GGA-PBE predicts that TiSiC2 (P63mc) has a V/N of 12 Å3/atom.
HSEsol gives the (001) facet of ReAgO4 scheelite (5.8 Å film) a calculated bandgap energy of 3.9 eV.
PET-OMat-S+D3(BJ) (machine-learned potential) gives the (110) surface of rock-salt CsCl (Fm-3m) (7.5 Å film) a surface energy σ of 0.3 J/m^2.
GGA-PBE predicts that the (10-10) facet of tungsten nitride WN (P6_3mc) (7.5 Å film) has a DOS within ~0.4 eV of E_F of 0.598 states/eV per atom.
optB86b-vdW predicts that the (100) facet of B19 PdTi (11.5 Å film) has a workfunction of 4.3 eV.
r²SCAN predicts that Pd2Ni2Ir4Ge3Si5 (Pm) has a calculated bandgap energy of 0.0 eV.
GGA-PBEsol gives a neutral vacancy on the Cu sublattice (V_Cu) (site 1 of 6) in Cu6SeS5 (P3m1) (36-atom cell) a DOS within ~0.4 eV of E_F of 0.364 states/eV per atom.
MACE-MPA-0 (machine-learned potential) predicts that the lithium tantalum niobium oxide Li2TaNbO6 (R3) has a ΔE_mix vs. R3c LiTaO3 and R3c LiNbO3 of -5.428 meV per atom.